DFT results

With PBEsol ΔSCF on r2SCAN+rVV10 geometries, we obtain for a surface N atom (bonded to 2 Si, and to Si of the adsorbate; 0.2 Å below the adsorbate-free surface's top heavy atom) beside intact adsorbed SiCl4 on bare β-Si3N4(0001) (coverage 0.67 per nm²) (remark: its lab check passed, but had no case like this; the surface is metastable, as it has a lower form; at best metastable, as a reacted form is lower) a binding energy E$_{b}$ of the nitrogen 1s level with respect to the vacuum level of the surface without adsorbates (calibrated to one measured line) of 403.86 eV and an E$_{B}$(N 1s) − E$_{B}$(substrate N 1s) of 1.04 eV. Calculations on an N atom (in C4H12NSi; bonded to 2 C and Si; accepting an H bond from O) of the adsorbed product of the step O-H* + SiH2(NEt2)2 → O-SiH2(NEt2)* + HNEt2 on amorphous SiO$_{2}$ surface with OH at an areal density of 4.1 nm⁻² (coverage = 0.69/nm2) with PBEsol ΔSCF on r2SCAN+rVV10 geometries (remark: its lab check passed, but had no case like this; one small patch, and a learned potential made the glass; the surface is metastable, as it has a lower form; the product may have lower forms) yield a binding energy E$_{b}$ of the nitrogen 1s level with respect to the vacuum level of the surface without adsorbates (calibrated to one measured line) of 404.49 eV.